Calculated properties

TlAgTe (Pnma), (101)-oriented surface, outermost layer Tl, subsurface Tl and Te, from the bulk band edges by HSE06 → electron affinity 3.27 eV